| crystal | symmetry | system | functional | remark | formation energy E_f [eV] |
|---|---|---|---|---|---|
| AlSc7N8 | Cmmm, orthorhombic | neutral Sc vacancy defect (site 1 of 3), 32-atom cell, chemical potentials of the pure elements | r2SCAN | doubtful: it includes the strain energy of another functional's geometry | 9.96 |